Calculated properties

| compound | symmetry | system | functional | remark | highest zone-center phonon frequency [cm⁻¹] |
|---|---|---|---|---|---|
| LiYNiSi | F-43m | on the lattice of LiYPdSi | r2SCAN | without LO-TO splitting | 351 |
| Cu₂SrP₄ | I4/mmm, no. 139 | - | PBEsol | without LO-TO splitting | 498 |